1. MgLa2SnO6 (R-3), (11-20) surface, 11.4 Å film: HSE06 electron affinity 2.6 eV
2. TaMo$_2$B$_2$ (P4/mbm, tetragonal): TM density of states within about 0.4 eV of the Fermi level 0.462 states/eV per atom